Computed values

## elementary step MoO2Cl2* + Al* ⟶ MoO2Cl* + AlCl* on Al-precovered Mo(110) at 14.3 Al per nm², 1.12 nm² cell
harmonic transition-state theory on r²SCAN+rVV10//rev-vdW-DF2 results
remark: the same calculation in rev-vdW-DF2 missed its lab check on clean surfaces' barriers; it may split as it lands; the barrier may be too low, as DFT didn't follow the whole path; may be too fast, as any rise to the separated fragments isn't counted
common logarithm of the rate constant of the forward reaction in s⁻¹ per site, at 200 °C and unit coverages: -0.1
common logarithm of the rate constant of the forward reaction in s⁻¹ per site, at 300 °C and unit coverages: 2.2
common logarithm of the rate constant of the forward reaction in s⁻¹ per site, at 400 °C and unit coverages: 3.7

## AlBrI on Al-terminated D0₂₃-ZrAl3(110)
rev-vdW-DF2 results
q_Bader(ads): -0.71 e
change in work function due to adsorption of one adsorbate per 1.47 nm²: 0.18 eV
highest-frequency harmonic mode of the adsorbate: 337 1/cm

## H_i near the SiO2/Si-strained Si0.75Ge0.25(110) interface, 0.4 Å into the amorphous SiO2 from interface 1, bonded to 1 Si at charge +1, bonded to 1 Si at charge -1
TASK results
remark: one site in one model; shallow levels aren't counted; its rebonding leaves an atom further out short of a bond
most stable defect charge state with the Fermi energy at the valence-band maximum of Si0.75Ge0.25: 1 e
stable defect charge state at E_F = E_C of Si0.75Ge0.25: -1 e

## polar orthorhombic (Pca21) ZrO2 with Ce on 12.5% of the cation sites, with the dopants filling adjacent cation planes in turn, normal to the polar phase's a axis, stress-free, Zr28Ce4O64 cell, single domain, axis 1 the long one and 3 along the polarization as counted from fluorite
hybrid DFT (HSE06) results
remark: not checked against measurements
elastic tensor component C11: 327 GPa
elastic tensor component C22: 387 GPa
elastic tensor component C33: 378 GPa
elastic tensor component C23: 129 GPa
elastic tensor component C13: 100 GPa
elastic tensor component C12: 133 GPa

## HfSiO4 (I41/amd), interstitial Cu
r²SCAN with HSE06 band edges results
remark: a lower state may be missing; the carriers may be the host's own; such peaks were too low in GaN
PL band maximum ħω_max for radiative capture of a VBM hole in charge state -1: 2.80 eV

## 4H-carborundum, silicon vacancy next to sulfur on the carbon site (V_Si–S_C), 4H polytype, charge -2, on the Si site with 4 C at 1.88 to 1.89 Å and the C site with 4 Si at 1.88 to 1.90 Å, atom: C with 3 Si at 1.78 Å, 2.1 Å from the defect
HSE06 ΔSCF on r²SCAN geometries results
remark: such values missed their lab check
C 1s core-level shift relative to the same site in the perfect crystal: -2.66 eV
C 1s core-level shift with respect to the site-averaged pristine bulk value: -2.68 eV

## c-boron monoarsenide, scandium on the boron site (Sc_B), in its lowest form at each charge
DFT (r2SCAN) results
remark: not checked against measurements
minimum eigenvalue of the elastic dipole tensor P(q = +1), electron chemical potential at the VBM (positive for a defect that expands the host): 7.1 eV
intermediate principal value of the elastic dipole tensor (positive = expansive) for charge state +1, Fermi level at the VBM: 23.3 eV
highest elastic dipole principal value for the defect with charge +1, Fermi level at the top of the valence band (expansion positive): 23.3 eV

## lead zirconate titanate 50/50 (Pb2ZrTiO6) (R3m, #160), bromine on the oxygen site (Br_O), on the 9b site with 1 Ti + 1 Zr neighbours at a mean 2.05 Å
DD-RSH-CAM results
remark: this charge state isn't settled
Br–Ti nearest-neighbour bond length for charge +1: 2.44 angstrom
bromine displacement from the lattice site in the +1 charge state: 0.32 angstrom
Br–Ti nearest-neighbour bond length for charge 0: 2.39 angstrom
bromine displacement from the lattice site in the 0 charge state: 0.33 angstrom

## non-crystalline In2O3, In atom (bonded to 5 O; to 6 O without the defect; 2.66 Å from the defect) at an O vacancy holding one H (charge +1; as H on metal; the missing O was bonded to 4 In; nearest metals In at 1.9 Å, In at 2.2 Å, In at 2.2 Å, In at 2.7 Å and In at 3.4 Å)
LAK on r²SCAN geometries results
remark: such values missed their lab check, which had only other elements; a learned potential made the glass
¹¹⁵In C_Q: 158 MHz

## the reaction Ni(iPr-dad)2(g) + 2 SiH2Cl2(g) → NiSi2(s) + 2 iPr-dad(g) + 4 HCl(g), iPr-dad: 1,4-diisopropyl-1,4-diazabutadiene
ωB97M(2) with measured sublimation enthalpies and rev-vdW-DF2's formation energy of the solid results
remark: the same calculation in ωB97M-V missed its lab check
enthalpy change of the reaction at 298 K: 2.26 eV

## cubic boron nitride (F-43m), Zn replacing B, charge 0, spin 1/2, about C3v symmetry, nucleus: N with 4 B at 1.55 to 1.57 Å, 5.36 Å from the atom with the most spin, mean of 3 alike
hybrid DFT (HSE06) results
local p-channel spin population (PAW-sphere projection): 0.010 electrons

## amorphous In-Ga-Zn oxide (In:Ga:Zn = 3:1:1), O atom (bonded to 3 In and 1 Zn; to 3 In without the defect; 2.22 Å from the defect) at an O vacancy with one H 3.9 Å away (charge +1; as H on metal; the missing O was bonded to 1 In and 3 Zn; the metals nearest to the vacant site are Zn at 2.0 Å, Zn at 2.1 Å, Zn at 2.4 Å, In at 2.5 Å and In at 3.0 Å)
DFT (r2SCAN) results
remark: not checked against measurements; a learned potential made the glass; without the cell's charged background, about 0.2 eV higher per unit of positive charge; with the core hole its sign may differ
initial-state O 1s binding energy relative to the average for oxygen in the defect-free film: 0.50 eV
initial-state O 1s core-level binding energy shift relative to the same atom in the defect-free structure: 0.47 eV

## zinc monoxide (ZnO) (P6_3mc, #186), wurtzite structure, under a constant hydrostatic tension of 2 GPa, in shear on (0001) along [1-100], other stresses relaxed, stress and strain counted from the hydrostatic state
DFT (r2SCAN) results
shear-induced dilatation at 21% shear strain: -2.1 %
shear-induced dilatation at 24.5% shear strain: -2.9 %
shear-induced dilatation at 28% shear strain: -3.8 %
shear-induced dilatation at 31.5% shear strain: -4.8 %
shear-induced dilatation at 33.3% shear strain: -5.4 %
shear-induced dilatation at 35% shear strain: -5.9 %

## an O dangling bond (backed by one Si) near the interface of amorphous SiO2 on monolayer MoS2, 2.4 Å into the amorphous SiO2 from interface 2
HSE06+D3(BJ) results
remark: one site in one model; this method missed its lab check
CTL (0/-1) referenced to the VBM of single-layer MoS2: 0.58 eV

## monoclinic P21/c HfO2 co-doped with La (9.38%) and P (9.38%) on the cation sublattice, stress-free, one quasi-random Hf26La3P3O64 cell
HSE06 on r²SCAN+rVV10 geometries results
remark: not checked against measurements
computed bandgap (counting any defect levels): 5.59 eV

## gaseous Ru(CO)4(CNMe), name: tetracarbonyl(methyl isocyanide)ruthenium
binary-encounter-Bethe (BEB) theory on G0W0 levels//ωB97X-D3(BJ) results
remark: not checked against measurements
total ionization cross section at an incident electron energy of 8 eV: 0.0975 Å²
total ionization cross section at an incident electron energy of 10 eV: 0.902 Å²
total ionization cross section at an incident electron energy of 12 eV: 1.95 Å²
total ionization cross section at an incident electron energy of 15 eV: 3.57 Å²
total ionization cross section at an incident electron energy of 20 eV: 8.31 Å²
total ionization cross section at an incident electron energy of 30 eV: 16.0 Å²